First-principles data

With optB88-vdW//rev-vdW-DF2, we obtain for the dissociation of adsorbed O₂ into 2 adsorbed O atoms on Ru(0001) at an EtCp coverage of 1.9 nm⁻² (surface cell area 1.59 nm²) (remark: not checked against measurements; an adsorbed state may be short-lived) a reaction energy with each species adsorbed separately of -3.39 eV. Calculations on the reaction CNH2* → CNH* + H* on Al-terminated γ-TiAl(110) with RPBE//rev-vdW-DF2 (remark: not checked against measurements) yield a reaction energy with each species adsorbed separately of -0.16 eV. With rev-vdW-DF2//r²SCAN+rVV10, we obtain for the reaction [C2H3O2]* + AlMe3 → Me* + [C2H3O2]AlMe2 (AlMe3 = trimethylaluminium) at a full inhibitor layer of acetic acid (bound by AcOH + OH* → C2H3O2* + H2O; 3.4 per nm²) on a-SiO₂ slab with 4.1 surface OH per nm² (1.45 nm² supercell) (remark: not checked against measurements; one patch of a glass that a learned potential made; the slab has a lower form) a final-state energy with products adsorbed, relative to reactants at infinite separation of -1.82 eV and a reaction energy from the separated reactants to the separated products of -1.18 eV. Calculations on the reaction H* + H* → H2(g) (recombinative desorption) at two neighbouring top atoms (N-H and N-H) on H-covered AlN(000-1) (H on three top atoms in four, 1.00 nm² cell) with r²SCAN+rVV10 (remark: not checked against measurements; the path was followed in a higher electronic state) yield a reaction energy with products still adsorbed of 4.76 eV and a desorption energy of the volatile product of 0.05 eV. With r²SCAN+rVV10, we obtain for the etch step (*Ge)SiF3 + *Ge-F → *Ge + *Ge + SiF4(g) (SiF4 leaving, with a neighbour's F; once the site has reacted with 2 F2; Ge in place of three of the site's Si neighbours) on Si(100)-(2×1), with one F on each dimer atom (1.18 nm² cell) (remark: this method missed its lab check on desorption) an energy of reaction with the products at infinite separation of -0.09 eV and an energy to desorb the gaseous product of 0.42 eV. Calculations on the reaction TiCp2* → Ti(cyclo[CCHCHCHCH])(Cp)* + H* on Si-terminated C54-TiSi2(111) with RPBE//rev-vdW-DF2 (remark: this method puts whole depositions too far uphill) yield a reaction energy with each species adsorbed separately of 0.01 eV. Calculations on the reaction cyclo[CH(SiH)CHCHCHCH]* → (Cp)* + SiH* on Ni/Si-terminated NiSi(111) with r²SCAN+rVV10//rev-vdW-DF2 (remark: not checked against measurements) yield a reaction energy with each species adsorbed separately of -1.15 eV. With r²SCAN+rVV10, we obtain for the reaction [S]* + Hf(OtBu)4 → OtBu* + [S]Hf(OtBu)3* (Hf(OtBu)4 = tetrakis(tert-butoxo)hafnium) at a full inhibitor layer of butanethiol (bound by BuSH → C4H9* + S* + ½ H2; 2.7 per nm²), less one molecule per cell, on clean W(110) surface (1.48 nm² supercell) (remark: not checked against measurements; the separated products may be too high) a reaction energy from the separated reactants to the separated products of 3.44 eV. With r²SCAN+rVV10//rev-vdW-DF2, we obtain for SiCl₂I₂(ads) → SiClI₂(ads) + Cl(ads) on Si-terminated tetragonal MoSi₂(112) (remark: not checked against measurements; an adsorbate has partly split) a reaction energy with each species adsorbed separately of -1.54 eV. Calculations on the reaction Si-O + H2O → Si-OH + H-O of one molecule with one Si-O bond in organosilicate glass (SiCOH) with two methyl groups to three Si (modelled as Si27C18O45H54) (mean over 3 typical bonds) with PBE0-D3(BJ) on r²SCAN+rVV10 geometries (remark: the same calculation in r2SCAN+rVV10 missed its lab check on reaction energies; the glass is a bond-switching model) yield an energy change on reaction, starting from the free gas and the gas-free glass (negative when favoured) of 0.08 eV. With optB88-vdW//r²SCAN+rVV10, we obtain for the reaction Ru(tmm)(CO)3 → Ru(tmm)(CO)2* + CO (Ru(tmm)(CO)3 = tricarbonyl(trimethylenemethane)ruthenium) at a full inhibitor layer of (dimethylamino)trimethylsilane (bound by SiMe3(NMe2) + H* → SiC3H9* + C2H7N; 2.0 per nm²) on β-Si₃N₄(0001) with 6.0 OH/nm² and 6.0 NH/nm² (1.50 nm² supercell) (remark: not checked against measurements; the slab has a lower form) a final-state energy with products adsorbed, relative to reactants at infinite separation of 2.00 eV and a reaction energy from the separated reactants to the separated products of 2.01 eV. Calculations on the reaction AlH₂* + CoCl₂* → AlH₂Cl* + CoCl* on the Al/Co-terminated CoAl(110) surface with rev-vdW-DF2 (remark: this method puts whole depositions too far uphill; the program warned about an electronic state) yield a reaction energy with each species adsorbed separately of -1.03 eV. With rev-vdW-DF2//r²SCAN+rVV10, we obtain for the reaction MoCl5 → MoCl4* + Cl* at a full inhibitor layer of aniline (bound by aniline + OH* → C6H6N* + H2O; 3.6 per nm²) on wurtzite CoO(0001) with 5.7 bridging OH per nm² (a model of native cobalt oxide) (1.40 nm² supercell) (remark: not checked against measurements; other bonds change too; this method nearly closes the oxide's gap) a final-state energy with products adsorbed, relative to reactants at infinite separation of -2.28 eV. Calculations on the surface reaction RhCl₂_ads → RhCl_ads + Cl_ads on Rh(111) with 15.9 × 10¹⁴ cm⁻² of preadsorbed Si (surface cell area 1.01 nm²) with RPBE//rev-vdW-DF2 (remark: this method puts whole depositions too far uphill; a bond is so stretched that an adsorbate may be little more than its pieces) yield a reaction energy with each species adsorbed separately of -0.06 eV. With r²SCAN+rVV10//rev-vdW-DF2, we obtain for the reaction Mo(N(CH3)2)(NH2)* + H* → Mo(NH2)* + HN(CH3)2* on Mo/N-terminated β-Mo2N(001) (remark: this method puts whole depositions too far uphill) a reaction energy with each species adsorbed separately of 1.01 eV. Calculations on the bond scission of adsorbed MoO(OH)Cl₂ that gives MoO₂Cl₂* and H* on molybdenum (111) with optB88-vdW//rev-vdW-DF2 (remark: this method puts whole depositions too far uphill) yield a reaction energy with each species adsorbed separately of -0.55 eV. With r²SCAN+rVV10, we obtain for the reaction C5H7O2* + H2O → Hacac + OH* at a full inhibitor layer of acetylacetone (enol) (bound by Hacac → C5H7O2* + ½ H2; 3.4 per nm²) on pristine TiN(100) (1.78 nm² supercell) (remark: this method missed its lab check on layers' densities and losses) a final-state energy with products adsorbed, relative to reactants at infinite separation of -0.40 eV, a reaction energy from the separated reactants to the separated products of 0.96 eV and a ΔE_des (gaseous product) of 1.36 eV. With rev-vdW-DF2, we obtain for *SiCl₂F → *SiClF + *Cl on NbSi₂(10-12) (Si-terminated) (remark: not checked against measurements) a reaction energy with each species adsorbed separately of -0.33 eV. With rev-vdW-DF2, we obtain for the reaction Ir(EtCp)(chd)* → Ir(cyclo[C(CHCH3)CHCHCHCH])(chd)* + H* on Ir(211) (chd: 1,3-cyclohexadiene) (remark: this method puts whole depositions too far uphill) a reaction energy with each species adsorbed separately of -1.17 eV. With optB88-vdW//rev-vdW-DF2, we obtain for the elementary step NO* → N* + O* on the Si-terminated (011) facet of PtSi (indexed in the cell with b < a < c) (remark: not checked against measurements; the surface itself rearranges) a reaction energy with each species adsorbed separately of -1.87 eV. With r²SCAN+rVV10//rev-vdW-DF2, we obtain for the loss of C₂H₅* from Zn(C₂H₅)* to leave Zn* on the Co(0001) facet (remark: this method puts whole depositions too far uphill) a reaction energy with each species adsorbed separately of -0.12 eV. Calculations on the reaction BH3(g) → BH2* + H* (dissociative adsorption; BH2 goes to the C atom and H to the Si atom) at two bonded surface atoms (bare Si and bare C) on otherwise H-covered (11-20) surface of 4H-SiC (1.07 nm² surface cell) with RPBE//r²SCAN+rVV10 (remark: not checked against measurements) yield an overall reaction energy, from the separated reactants to the product of -2.44 eV. With optB88-vdW//rev-vdW-DF2, we obtain for the reaction SiCl2F* → SiClF* + Cl* on Si-terminated NiSi2(111) (remark: not checked against measurements) a reaction energy with each species adsorbed separately of 0.14 eV. With r²SCAN+rVV10//rev-vdW-DF2, we obtain for the surface dissociation step CCN* + * → C2* + N* on Al/Sc-terminated Al₃Sc(111) (remark: not checked against measurements; the surface itself rearranges) a reaction energy with each species adsorbed separately of -0.41 eV.